r²SCAN with semicore states predicts that an O atom (bonded to 1 Ga and 3 Zn at 1.84 to 2.07 Å) in low-density amorphous InGaZnO4 (4.75 g/cm³) (defect-free, quenched sample 3) (remark: such values missed their lab check; a learned potential made the glass) has a C_Q(¹⁷O) of 2.95 MHz.

rev-vdW-DF2//r²SCAN+rVV10 predicts that the etch step (*O)3Si(OH) + HF(g) → (*O)3SiF + H2O(g) (HF replacing OH) on a-SiO2, surface OH number density = 4.1 per nm² (at a site where one Si atom starts bonded to O at 1.60, O at 1.63, O at 1.64, O at 1.64 Å, 1.45 nm² cell) (remark: r2SCAN+rVV10 missed its lab check on barriers; one patch of a glass that a learned potential made; one site of one small amorphous model; the surface is metastable, as it has a lower form) has an E(TS) − E(adsorbed state) of 1.21 eV, a transition-state energy vs. reactants at infinite separation of 0.69 eV and a transition-state energy relative to the adsorbed products of 1.12 eV.

PBEsol on r²SCAN+rVV10 geometries predicts that a vacuum-separated HfO2 (110) slab containing 8 cation layers and constructed from the monoclinic structure (space group P21/c) (with 3 NH3 taken up on each face per 38 Å² cell) (remark: not checked against measurements) has a surface energy (mean of both faces, relative to the crystal and free NH3 at 0 K) of 0.21 J/m2, an energy with respect to the bulk monoclinic (P21/c) phase and isolated NH3 at 0 K of 62.4 meV per cation and an E_ads per NH3 on the clean slab (negative if exothermic) of -1.039 eV.

transition-state theory on rev-vdW-DF2//r²SCAN+rVV10 predicts that the reaction SiH2* → SiH* + H* (decomposition of an adsorbed fragment; the group's H moves to a surface Si atom that is bonded to its site) bridging neighbouring atoms of two dimers in one row (Si and Si) on otherwise clean Si (001)-2×1 surface with −3.0% in-plane lattice strain (2.22 nm² cell) (remark: r2SCAN+rVV10 missed its lab check on barriers; a spin crossing wasn't calculated; a state with two lone dangling bonds may have a lower, spin-polarized form) has a log10 of the rate constant in s⁻¹ at 400 °C of 7.8, a log10 of the rate constant in s⁻¹ at 600 °C of 9.0, a log10 of the rate constant in s⁻¹ at 800 °C of 9.7 and a log10 of the rate constant in s⁻¹ at 1000 °C of 10.3.

ωB97M-V/SMD//B3LYP-D4 with 12 explicit outer waters plus a DLPNO-CCSD(T) correction found without them predicts that the solution equilibrium [Co(H2O)6]^3+ + C2H7NO <=> [Co(C2H7NO)(H2O)4]^3+ + 2 H2O with water as the solvent (ligand, in any protonation state: ethanolamine) (remark: the same calculation in ωB97M-V/SMD missed its lab check; the method's mean absolute error on like measurements is 2.3 log units) has a common logarithm of the equilibrium binding constant at 25 °C of 14.1.

r²SCAN ΔSCF on r²SCAN+rVV10 geometries gives a C atom (bonded to H, N and 2 C; C-N 1.48 Å, C-C 1.52 to 1.53 Å) of intact adsorbed SiH3(NiPr2) on bare Ru(0001) (coverage 0.99 per nm²) (remark: not checked against measurements; at best metastable, as a reacted form is lower) a core-level C 1s binding-energy shift (relative to C bonded to H, N and 2 C in gaseous SiH3(NiPr2), after adding the adsorbate-free surface's work function) of -0.95 eV, an initial-state part of the C 1s shift (relative to C bonded to H, N and 2 C in gaseous SiH3(NiPr2), after adding the adsorbate-free surface's work function) of 1.25 eV and a final-state (screening) part of the C 1s shift (relative to C bonded to H, N and 2 C in gaseous SiH3(NiPr2), after adding the adsorbate-free surface's work function) of -2.20 eV.